| formula | symmetry | system | theory | remark | result |
|---|---|---|---|---|---|
| LiScI4 | C2/m | Te substituting for I (next to 1 Li and 2 Sc), 1 in 24 | r²SCAN+D3(BJ) | - | net spin magnetisation per cell 1 μB; maximum atom-resolved spin moment 0.506 μB |
| LaPdSn | Pnma | - | PBEsol | - | electronic density of states near the Fermi level (within about 0.4 eV) 0.704 states/eV per atom |
| tetragonal CaCu9Cd2 (100) surface | P4/mbm | 12.4 Å film | BEEF-vdW | - | WF 4.5 eV |
| Zr2N | P-3m1 | neutral Zr vacancy, 27-atom cell, N-rich | r²SCAN+SOC | doubtful: it includes the strain energy of another functional's geometry | defect formation enthalpy ΔH_f 1.7 eV |
| FePt5 | C2/m | - | EAM (force field) | - | cell volume per atom 14 Å³ per atom |
| tetragonal HfTi4N4 (001) surface | I4/m | 4.2 Å film | HSE06 | doubtful: it includes the strain energy of another functional's geometry | γ_surf 1.6 J m⁻² |
| orthorhombic FePd5 (010) surface | Cmmm | 11.4 Å film | MEAM (force field) | - | γ_surf 1.8 J m⁻² |
| C54 TiSi2 | Fddd | K substituting for Ti, 6.25% K | r2SCAN | - | unit-cell parameter a 4.806 Å; b 8.336 Å; c-axis length 8.655 Å; ⟨d_NN⟩ (dopant site, 10-fold coordination) 2.896 Å; relative change in volume per atom 3.493 % |
| tetragonal ScCoC2 (100) surface | P4/nmm | 5.0 Å film | HSE06 | - | electronic density of states near the Fermi level (within about 0.2 eV) 0.334 states/eV per atom |
| orthorhombic Nb5Co4Ru2Pt | Imm2 | - | HSE06 | doubtful: it includes the strain energy of another functional's geometry | formation enthalpy 0.0 eV per atom |
| CrB-type yttrium monosilicide | - | - | HSE06 | - | electronic density of states near the Fermi level (within about 0.4 eV) 0.413 states/eV per atom |
| rhombohedral Cd3Hg2SeTe4 (11-20) surface | R3m | 4.5 Å film | BEEF-vdW | - | theoretical bandgap 1.6 eV |
| tetragonal Ga3BP4 | P-4m2 | Cd at the Ga position (CdGa) (site 2 of 2), 1 in 12 | HSE06 | - | theoretical largest E_g near the Fermi energy 0.749 eV; theoretical electronic gap between occupied and empty levels 0.000 eV; maximum atom-resolved spin moment 0.103 μB |
| tetragonal TiAgCuAl | P4mm | - | PET-OMAD-S (machine-learned potential) | - | softest optical mode frequency at q = 0 (negative if unstable) 116.3 cm-1 |
| trigonal KCrS2 (potassium chromium disulfide) | P-3m1 | (11-20)-oriented surface, 5.4 Å film | HSE06 | - | total magnetic moment per atom 0.6 μ_B/atom |
| cubic Rh2NiAl (110) surface | Fm-3m | 8.3 Å film | r2SCAN | - | ⟨d_NN⟩ 2.520 Å; separation of the film's two opposite outermost atomic planes 6.299 Å; closest atom–atom distance 2.485 Å |